Computed values

| compound | space group | functional | tuned share of exact exchange at short range [%] | spread of the Wannier function that it's tuned on [Å²] |
|---|---|---|---|---|
| calcite-type CdCO3 | - | an optimally tuned hybrid (PBE-based) | 31.7 | 2.27 |
| Li6SrON2 | R3m | an optimally tuned hybrid (PBE-based) | 22.8 | 1.70 |
| CsH4F5 | Fdd2 | an optimally tuned hybrid (PBE-based) | 50.5 | 0.93 |
| TlSr2TaO6 | P21/c | an optimally tuned hybrid (PBE-based) | 22.3 | 1.25 |
| Ba3Bi2Si3O12 | P-3 | an optimally tuned hybrid (PBE-based) | 29.9 | 1.13 |
| SrBiO2Cl | Cmcm | an optimally tuned hybrid (PBE-based) | 21.6 | 1.15 |
| tetragonal BiOBr | P4/nmm | an optimally tuned hybrid (PBE-based) | 36.5 | 2.33 |
| Cu3PS4 | I-42m | an optimally tuned hybrid (PBE-based) | 25.2 | 2.65 |
| Li3TaSe4 | P-43m | an optimally tuned hybrid (PBE-based) | 35.1 | 2.38 |
| MgAl2GeO6 | R3 | an optimally tuned hybrid (PBE-based) | 31.6 | 0.86 |
| BaAl2S4 | Ama2 | an optimally tuned hybrid (PBE-based) | 37.7 | 2.19 |
| Tl2HgO2 | C2/m | an optimally tuned hybrid (PBE-based) | 15.6 | 1.64 |
| BeIF | P21/c | an optimally tuned hybrid (PBE-based) | 51.1 | 2.28 |
| SrTi2O5 | Pmmn | an optimally tuned hybrid (PBE-based) | 25.4 | 1.07 |
| TlScS2 | P63/mmc | an optimally tuned hybrid (PBE-based) | 24.7 | 4.37 |
| Cs2Hg3Te4 | Ibam | an optimally tuned hybrid (PBE-based) | 28.1 | 5.82 |
| Li6MgHfO6 | R3 | an optimally tuned hybrid (PBE-based) | 31.9 | 0.97 |
| RaTiO3 | Pm-3m | an optimally tuned hybrid (PBE-based) | 19.9 | 1.81 |
| SnI2F2 | I4/mmm | an optimally tuned hybrid (PBE-based) | 47.0 | 2.07 |
| KYGeS4 | P21 | an optimally tuned hybrid (PBE-based) | 34.2 | 2.05 |
| PbHfO4 | I41/a | an optimally tuned hybrid (PBE-based) | 21.6 | 1.45 |
| RbAgSe | P4/nmm | an optimally tuned hybrid (PBE-based) | 30.6 | 2.71 |
| polar orthorhombic HfO2 | Pca21 | an optimally tuned hybrid (PBE-based) | 26.1 | 1.06 |
| Na2Ba2B10O17(OH)2 | C2 | an optimally tuned hybrid (PBE-based) | 33.8 | 0.85 |
| delafossite CuGaO2 | - | an optimally tuned hybrid (PBE-based) | 26.1 | 0.96 |
| RbNaGa2H4 | P21/m | an optimally tuned hybrid (PBE-based) | 40.1 | 4.83 |
| LiAlTe2 | Cc | an optimally tuned hybrid (PBE-based) | 41.9 | 2.72 |
| CdSO4 | Cmcm | an optimally tuned hybrid (PBE-based) | 34.7 | 0.82 |
| Cu3PSeS3 | Pmn21 | an optimally tuned hybrid (PBE-based) | 24.6 | 3.89 |
| BaBiO2I | Cmcm | an optimally tuned hybrid (PBE-based) | 46.4 | 2.59 |
| In4SnTeBr4 | Imm2 | an optimally tuned hybrid (PBE-based) | 25.7 | 4.06 |
| Ba11Ta4V4O31 | R-3m | an optimally tuned hybrid (PBE-based) | 23.9 | 1.18 |